When Ca₂NF (space group Pmmn, No. 59) is calculated with HSE, the mean atomic volume is 15.6 Å^3/atom.
We ran HSE on YbCaS₂ (space group R-3m, No. 166) and found that its calculated VBM–CBM gap is 1.16 eV.
We ran r²SCAN on Ca₂SrGeS₄ (space group Cm, No. 8) and found that its formation energy from the elements is -1.89 eV atom⁻¹.
When a fcc Fe(111) slab (space group Fm-3m, No. 225) is calculated with r²SCAN, the specific surface energy is 2.42 J/m^2. As measured, Fe (γ, Fm-3m) has a mean surface energy of 2.15 J/m² (high temperature, printed temperature unit doubtful).
When NbCu₅Sm₂Ba₄O₁₄ (space group P4/mbm, No. 127) is calculated with r²SCAN (remark: 4f moments left out), the magnetic moment per atom is 0.00 μ_B/atom.
We ran r²SCAN+rVV10 on Y2Pd2O7 (space group Fd-3m) and found that its D_calc is 6.45 g/cm³, its ΔE vs. competing phases is -116 meV per atom and its cohesive energy of the solid is 5.62 eV atom⁻¹.
When VCu₃Te₃Se (space group R3m, No. 160) is calculated with r²SCAN, the bulk modulus B is 36 GPa.
When Mg₃Sb₂As₂O₆F₆ (space group Fmm2, No. 42) is calculated with HSE, the calculated minimum direct band gap is 4.79 eV.
When Na₂B₄N₅H (space group Pnma, No. 62) is calculated with r²SCAN, the calculated VBM–CBM gap is 3.26 eV.
We ran r²SCAN+rVV10 on a SnZnRu₂(102) slab (space group P4/mmm, No. 123) and found that its work function is 4.69 eV.
We ran r²SCANh on a neutral vacant Se site in Mo₆LiNa₃Se₈ (space group P-1, No. 2) and found that its total magnetic moment change ΔM upon vacancy formation is 0.00 Bohr magnetons.
We ran GGA-PBEsol on a ZnNi₂Mg₃Ac₃(11-20) slab (space group P-62m, No. 189) (without spin polarization) and found that its specific surface energy is 0.89 J/m^2.
We ran r²SCAN on Ti₂NdLiO₆ (space group Pmc2₁, No. 26) and found that its formation energy from the elements is -3.35 eV atom⁻¹.
When Mn11CrSe12 (space group C2/m) is calculated with HSE, the mean atomic volume is 20.2 Å^3/atom.
We ran r²SCAN on Be₂HfMg₃B₂₆ (space group P-1, No. 2) and found that its D_calc is 3.43 g/cm³, its ΔE vs. competing phases is 94 meV per atom and its cohesive energy of the solid is 5.77 eV atom⁻¹.
When a NaRb₂(11-23) slab (space group P6₃/mmc, No. 194) is calculated with r²SCAN+rVV10 (remark: perhaps lowered by a distortion), the specific surface energy is 0.09 J/m^2.
We ran r²SCAN on the (112) surface of Ca4AuSb2 (space group I-42d) and found that its specific surface energy is 0.64 J/m^2.
We ran G0W0 from r²SCAN (with r²SCAN's spin-orbit coupling added) on Zr2ON2 (space group C2/m) and found that its calculated spin-orbit-corrected G0W0 minimum direct gap is 3.18 eV and its calculated difference between the direct and fundamental band gaps (G0W0+SOC) is 0.28 eV.
We ran r²SCAN on interstitial He in Ta₂HfYb₂C₅ (space group P2/m, No. 10) and found that its binding energy E_b of one inserted He atom is -0.96 eV, its relaxation volume Ω_rel of an interstitial helium atom is 3.6 Å³ and its change in total magnetic moment of the cell on adding one He atom is 0.00 Bohr magnetons.
We ran LDA against the same mixture relaxed again on Al₂MoTiSi₂ (space group F222, No. 22) (compare: mixture) and found that its E(compound) − E(competing-phase mixture) in DFT-LDA is 100 meV per atom.
We ran a learned potential (on structures that it relaxed and DFT didn't) on V₄Cr₁₁O₂₄ (space group R3, No. 146) (ion: Cu, by: interstitial, directions: 1) and found that its lowest barrier to long-range interstitial Cu migration from a machine-learned interatomic potential is 4.99 eV.
When the (100) surface of TaMo2Te4 (space group P-1) is calculated with r²SCAN, the specific surface energy is 0.25 J/m^2.
When CaAl2Si2-type Mg₂BaAs₂ (space group P-3m1, No. 164) is calculated with HSE06 with spin-orbit coupling where it matters, averaged at 300 K, over all directions, the direction-averaged hole mass from HSE06 is 0.56 m_0.
When AlSiTe (space group R-3m, No. 166) is calculated with r²SCAN+D4, the D_calc is 3.71 g/cm³ and the ΔE vs. competing phases is 2 meV per atom.
We ran r²SCAN+rVV10 on a Ni₅TaTe₂(001) slab (space group I4/mmm, No. 139) (without spin polarization) and found that its work function is 4.15 eV.
When marcasite-type RuTe₂ is calculated with the study of doping limits (r²SCAN+rVV10, against HSE06's band edges), the E_F − E_V at the p-type doping limit is -0.94 eV and the n-type dopability limit below the conduction-band minimum (CBM) is -0.38 eV.
When BiRu₃Sb₅ (space group Pmn2₁, No. 31) is calculated with r²SCAN+rVV10, the magnetic moment per atom is 0.00 μ_B/atom.
When Sc₃GeN₂ (space group P6₃/mmc, No. 194) is calculated with r²SCAN, the bulk modulus B is 150 GPa.
When Al2O2(TeO3) (space group P-1) is calculated with r²SCAN, the static dielectric constant is 9.1.
When the (0001) surface of Ba2Cu3Ag14 (space group R-3m) is calculated with r²SCAN, the specific surface energy is 0.87 J/m^2.
We ran r²SCAN+rVV10 on Be₄SeS₃ (space group P-43m, No. 215) and found that its elastic shear modulus is 67 GPa and its Young's modulus is 162 GPa.
When Na2Ti3O7 (space group P21/m) is calculated with r²SCAN, the formation energy from the elements is -3.04 eV atom⁻¹. In the lab, it shows a formation enthalpy of -3479.8 kJ/mol (monoclinic, 298.15 K).